DFT results

Q: What does DFT (r2SCAN) give for SnGeSi2O8 (P3) (at 4 GPa)?
A: The a-axis lattice constant is 5.005 Å, the c-axis lattice parameter is 9.164 Å, the density ρ is 3.137 g cm⁻³, the mean nearest-neighbour (NN) spacing is 1.667 Å, the distance from tin to the closest atom in its first coordination shell is 1.892 Å and the longest Sn bond length in the first coordination shell is 1.931 Å.